DFT results

compound	space group	system	functional	remark	S (DMFT, 600 K) [μV/K]
CoHoSb	F-43m	double counting: fixed, bands: r2scan, kelvin: 600	r²SCAN+DMFT at 600 K with a fixed double counting, paramagnetic, with an assumed rate for phonons	with mostly assumed scattering	10